First-principles data

PBEsol ΔSCF on r²SCAN geometries predicts that niobium on the tungsten site next to nitrogen on the selenium site in 2H-Se2W (2H polytype, at the measured lattice, charge 0, atom: W with 1 N at 1.99 Å and 5 Se at 2.53 to 2.55 Å, 2.0 Å from the defect) (remark: such values missed their lab check, which had only other elements) has an EB(W 4f) − EB(W 4f, perfect crystal) of 0.00 eV.

PBEsol ΔSCF on r²SCAN geometries predicts that a W atom (bonded to 1 C at 1.92 Å, 2 O at 2.00 to 2.15 Å and 5 W at 2.71 to 3.40 Å; bonded to the added C; 0.3 Å outside the electrode's outer plane that the polarization points towards) at C on O's site (in the electrode's outer plane that the polarization points towards) in a stack of o-phase Hf0.5Zr0.5O2 with W(001) top and bottom electrodes and 6.0 added O per nm² (remark: atoms' shifts narrowly missed their lab check; one small model of the interface; the stack has a lower, rebuilt form; atoms move off their sites) has a defect-induced shift in the W 4f binding energy of the same atom of -0.06 eV, a W 4f initial-state shift referenced to the same atom without the defect of -0.18 eV and a contribution of final-state screening to the tungsten 4f XPS shift compared with the same atom without the defect of 0.12 eV.

HSE06 ΔSCF on HSE06+D3(BJ) geometries predicts that a W atom (bonded to 1 H at 2.03 Å and 5 Se at 2.49 to 2.53 Å; bonded to the added H; 3.1 Å into the monolayer WSe2 from the other interface) at a Se vacancy with added 2 H (charge +2; 1.3 Å into the monolayer WSe2 from the interface) in a stack of single-layer WSe2 with an amorphous HfO2 overlayer (remark: atoms' shifts narrowly missed their lab check; one small model of the interface) has a W 4f CLS referenced to the mean line inside the monolayer WSe2 without the defect of 0.74 eV.

HSE06 ΔSCF on r²SCAN geometries predicts that tungsten on the hafnium site next to calcium on the hafnium site in baddeleyite-type HfO2 (charge 0, atom: W with 7 O at 1.83 to 2.23 Å, part of the defect) (remark: such values missed their lab check, which had only other elements) has a W 4f BE shift referenced to the tungsten-on-hafnium defect with charge +2 of -0.55 eV.

PBEsol ΔSCF on r²SCAN geometries gives a W atom (bonded to 1 O at 2.16 Å, 1 Si at 2.61 Å and 8 W at 2.65 to 3.25 Å; 2.0 Å from the defect's centre; in the electrode's outer plane) at an O vacancy (1.7 Å into the amorphous SiO2 from the electrode's outer plane) in a stack of a-SiO2 between two W(110) contacts (1.8 extra O/nm²) (remark: atoms' shifts narrowly missed their lab check; one small model of the interface; the stack has a lower, rebuilt form) a defect-induced shift in the W 4f binding energy of the same atom of -0.29 eV, a W 4f initial-state shift referenced to the same atom without the defect of -0.34 eV and a contribution of final-state screening to the tungsten 4f XPS shift compared with the same atom without the defect of 0.05 eV.

HSE06 ΔSCF on r²SCAN geometries predicts that tungsten on the molybdenum site next to oxygen on the sulfur site in molybdenite (MoS2) (P63/mmc, No. 194) (2H polytype, at the measured lattice, charge 0, atom: W with 1 O at 2.05 Å and 5 S at 2.39 to 2.41 Å, part of the defect) (remark: such values missed their lab check, which had only other elements) has a W 4f BE shift referenced to the tungsten-on-molybdenum defect with charge 0 of 0.28 eV.